Calculated properties

Ni12AlAs3 (P4/mmm, #123)
functional: HSEsol
calculated band gap: 0.00 eV

CsBiS2 (R3m)
functional: hybrid DFT (HSE06)
calculated band gap: 1.82 eV
lab value: CsBiS2 (β, CsSbS2 type, P21/c): band gap = 1.43 eV

Zn3HgSe4 (Pmm2, #25)
functional: HSEsol
calculated band gap: 1.44 eV

GaAlN2 (Cm, #8)
functional: PBE0@PBE
calculated band gap: 4.93 eV

borazine (BNH2), under 1 GPa
functional: HSE06+D3(BJ)
calculated band gap: 6.16 eV

CaCrBr6 (R-3, #148)
functional: hybrid DFT (HSE06)
remark: doubtful: the run may have ended in a false, metastable or unconverged electronic or spin state
calculated band gap: 0.00 eV

LaTaN2O (Fmmm, #69), -3% uniaxial strain parallel to [100]
functional: HSE03
calculated band gap: 1.43 eV
lab value: unstrained LaTaN2O (phase not stated): optical gap = 2.0 eV (powder, diffuse reflectance onset)

PbCdSTe (R3m, #160), +1.5% biaxial strain parallel to (0001)
functional: AM05
calculated band gap: 0.19 eV

Rb3TaSeTe3 (R3m, #160)
functional: DFT (PBEsol)
calculated band gap: 1.42 eV

ZrTi3N4 (Cmmm, #65)
functional: WC
calculated band gap: 0.00 eV

Cu4Cd2Ge2SeSTe6 (Cm, #8), (001) biaxial strain, ε_∥ = +3%, ε_⊥ = 0
functional: hybrid DFT (HSE06)
calculated band gap: 0.63 eV

Nb3Au2 (I4/mmm, #139), -1.5% uniaxial strain parallel to [001]
functional: OFR2
calculated band gap: 0.00 eV

Mn8Ge (I4/mmm, #139), +0.8% biaxial strain parallel to (001)
functional: hybrid DFT (HSE06)
calculated band gap: 0.00 eV

In2Al2PAs3 (Cmm2, #35), +3% biaxial strain parallel to (001)
functional: GLLB-SC
calculated band gap: 1.67 eV

CoNi7Si2Ge2 (Pm, #6)
functional: SG4
calculated band gap: 0.00 eV

MnSe (P-3m1), +1% biaxial strain in the (0001) plane
functional: mTASK
calculated band gap: 3.01 eV
lab value: unstrained MnSe (NaCl type, Fm-3m): band gap = 2.5 eV